- bare Ru(0001) slab, reaction Hf(NEtMe)4 → Hf(NEtMe)3* + NEtMe* (Hf(NEtMe)4 = tetrakis(ethylmethylamido)hafnium) at a full inhibitor layer of acetylacetone (enol) (bound by Hacac → C5H7O2* + ½ H2; 2.5 per nm²), lateral cell area 1.57 nm², under 10 Pa of gas: transition-state theory on optB88-vdW//r2SCAN+rVV10 (remark: not checked against measurements; the inhibitors move aside, over an unknown barrier; with estimated vibrations) log10(r_net / s⁻¹) per site at 150 °C, competing reactions neglected -14.5, log10(r_net / s⁻¹) per site at 250 °C, competing reactions neglected -13.0, log10(r_net / s⁻¹) per site at 350 °C, competing reactions neglected -12.0
- amorphous SiO2 with 4.1 OH per nm², inhibitor layer of (3-aminopropyl)triethoxysilane (bound by APTES + H* → SiC7H18NO2* + C2H6O), 1.45 nm² cell: ωB97M-V//r2SCAN+rVV10 (remark: r2SCAN+rVV10 missed its lab check on layers' densities and losses; one patch of a glass that a learned potential made; the slab has a lower form) reaction energy per molecule for raising the grafting density from 0 to 0.7 nm⁻² -1.33 eV, reaction energy per molecule for raising the grafting density from 0.7 to 1.4 nm⁻² -1.43 eV, reaction energy per molecule for raising the grafting density from 1.4 to 2.1 nm⁻² -0.38 eV
- F2/a-InGaZnO4 with 6.9 surface OH groups per nm², coverage 0.86 per nm², reacted: split into F (on Ga and Zn) and F (on Ga), 1 F-F bond opened: r2SCAN+rVV10 (remark: one small patch, and a learned potential made the glass; the surface is metastable, as it has a lower form) adsorbate Bader charge (all original atoms) -1.52 e, vacuum level shift upon adsorption 0.44 eV
- a-HfO2 (6.7 OH/nm²), reaction O-[C3H7Cl2Si]* + Hf(NMe2)4 → O-Hf(NMe2)3* + [C3H7Cl2Si]NMe2* (Hf(NMe2)4 = tetrakis(dimethylamido)hafnium) at a full inhibitor layer of trichloro(propyl)silane (bound by Si(nPr)Cl3 + H* → SiC3H7Cl2* + HCl; 2.5 per nm²), lateral cell area 1.19 nm², under 10 Pa of gas: transition-state theory on ωB97M-V//r2SCAN+rVV10 (remark: not checked against measurements; one patch of a glass that a learned potential made; with estimated vibrations) log10 of the rate constant from the adsorbed state in s⁻¹ at 250 °C -15.3